DFT results

TiW8 (I4/mmm), (100) surface, 9.5 Å film by PBEsol -> N(E) within ~0.2 eV of EF 0.760 states/eV per atom
CuGeSr (112̄0) (P6₃/mmc, no. 194), 4.1 Å slab by r2SCAN -> N(E) within ~0.2 eV of EF 1.143 states/eV per atom
CMo₂Ta, (112̄0)-cut slab, thickness: approx. 8 Å, indexing: ordered cell, substitution: V for outermost Mo by PBEsol -> N(E) within ~0.2 eV of EF 0.913 states/eV per atom, spin polarization near EF 27.20 %, maximum local spin moment 0.526 μB
TiVN (P4/nmm), (100) surface, 6.0 Å film by rVV10 -> N(E) within ~0.2 eV of EF 0.834 states/eV per atom
CuInPd₂ (I4/mmm, no. 139) by vdW-DF3-opt1 -> N(E) within ~0.2 eV of EF 0.248 states/eV per atom, mean Fermi speed 10.18 10⁵ m/s
MgPPd₃ (010) (P2₁/m, no. 11), 5.9 Å slab by SOGGA -> N(E) within ~0.2 eV of EF 0.438 states/eV per atom
CuNiP₂Sr (100) (I4̄m2, no. 119), 6.0 Å slab by LDA (remark: doubtful) -> N(E) within ~0.2 eV of EF 0.502 states/eV per atom
Ga₁₀PdSr₂ (101) (I4/mmm, no. 139), 4.3 Å slab by vdW-DF2 -> N(E) within ~0.2 eV of EF 0.541 states/eV per atom
NbW2Mo3 (Cmmm), (010) surface, 14.2 Å film by r2SCAN+D3(BJ)-ATM -> N(E) within ~0.2 eV of EF 0.967 states/eV per atom
Au₂Cu₃Pt₂ (100) (P1̄, no. 2), 8.1 Å slab by r2SCAN+SOC -> N(E) within ~0.2 eV of EF 0.506 states/eV per atom
Co2Sn3 (P63/mmc), (0001) surface, 12.6 Å film by PBEsol -> N(E) within ~0.2 eV of EF 0.682 states/eV per atom
Ge₂Mn (I4/mcm, no. 140) by PBEsol -> N(E) within ~0.2 eV of EF 0.617 states/eV per atom, spin polarization near EF 2.63 %, maximum local spin moment 1.520 μB
VSnO4 (I41md), (110) surface, 13.9 Å film by r2SCAN+D3(BJ)-ATM -> N(E) within ~0.2 eV of EF 0.179 states/eV per atom, spin polarization near EF 99.68 %, maximum local spin moment 1.068 μB
fcc palladium (111), 4.5 Å slab by LDA -> N(E) within ~0.2 eV of EF 2.496 states/eV per atom
In₆MgSn₂ (112̄0) (P3̄m1, no. 164), 7.8 Å slab by optB88-vdW (remark: doubtful) -> N(E) within ~0.2 eV of EF 0.401 states/eV per atom
AlCuPt₂ (100) (I4/mmm, no. 139), 4.0 Å slab by PBEsol -> N(E) within ~0.2 eV of EF 0.416 states/eV per atom
Al₂Au₂Sr (I4/mmm, no. 139) by rev-vdW-DF2 -> N(E) within ~0.2 eV of EF 0.495 states/eV per atom
Mg5Pt2 (C2/c), (001) surface, 11.2 Å film by HSE06 -> N(E) within ~0.2 eV of EF 0.330 states/eV per atom
PdRh₄Ta₅ (110) (P4/mmm, no. 123), 8.0 Å slab by HSE06 -> N(E) within ~0.2 eV of EF 0.760 states/eV per atom
Al₂CuNi₃ (100) (Cmmm, no. 65), 6.9 Å slab by MS-B86bl -> N(E) within ~0.2 eV of EF 0.676 states/eV per atom
SnTa₈ (100) (I4/mmm, no. 139), 14.7 Å slab by PBEsol -> N(E) within ~0.2 eV of EF 1.067 states/eV per atom
MgPd₄Sn₂Sr (112̄0) (R3̄m, no. 166), 6.8 Å slab by HSE12s (remark: doubtful) -> N(E) within ~0.2 eV of EF 0.354 states/eV per atom
Ga₂VZr₆ (101̄0) (P6̄2m, no. 189), 19.6 Å slab by HSE06 -> N(E) within ~0.2 eV of EF 0.716 states/eV per atom
AlCr₅ (100) (Cmmm, no. 65), 8.2 Å slab by BLYP (remark: doubtful) -> N(E) within ~0.2 eV of EF 0.777 states/eV per atom, spin polarization near EF -7.17 %, maximum local spin moment 2.146 μB